P42/nmc tetragonal HfO2 containing 9.38% aluminum and 9.38% phosphorus on the metal sites, stress-free, one quasi-random Hf26Al3P3O64 cell
functional: HSE06 on r2SCAN+rVV10 geometries
remark: the same calculation in r2SCAN+rVV10 missed its lab check; the tetragonal cell is distorted, and is tetragonal only on average
energy relative to the monoclinic phase: 29.9 meV per formula unit